Calculated properties

Calculations on PdAl3 (space group P21/m, monoclinic) with r2SCAN meta-GGA yield a 4d orbital population per Pd atom (occupied states) of 9.3, a centre of gravity of the occupied Pd 4d states with respect to the Fermi energy of -4.97 eV, a 3p orbital population per Al atom (occupied states) of 2.1 and a centre of gravity of the occupied Al 3p states with respect to the Fermi energy of -4.59 eV.